DFT results

1. BiPuO4 [No. 141]: r2SCAN+U plutonium 5f occupation number per atom 4.7, Pu 5f-band center vs. EF (occupied states) -1.65 eV, oxygen 2p occupation number per atom 4.8, O 2p-band center vs. EF (occupied states) -2.88 eV
2. Rb3Ac2BiSe6 [C2/m]: r2SCAN+rVV10 rubidium 4p occupation number per atom 6.0, Rb 4p-band center vs. VBM (occupied states) -10.06 eV, bismuth 6s occupation number per atom 2.0, Bi 6s-band center vs. VBM (occupied states) -9.46 eV, bismuth 6p occupation number per atom 2.2, actinium 6d occupation number per atom 1.8
3. Nd2CdGe2 [P4/mbm]: r2SCAN neodymium 5d occupation number per atom 2.3, Nd 5d-band center vs. EF (occupied states) -2.05 eV, cadmium 4d occupation number per atom 9.9, Cd 4d-band center vs. EF (occupied states) -9.02 eV, germanium 4s occupation number per atom 1.4, Ge 4s-band center vs. EF (occupied states) -8.56 eV
4. SrAgScSe3 [No. 62]: r2SCAN silver 4d occupation number per atom 9.8, Ag 4d-band center vs. VBM (occupied states) -4.25 eV, scandium 3d occupation number per atom 1.6, selenium 4p occupation number per atom 5.0, Se 4p-band center vs. VBM (occupied states) -2.57 eV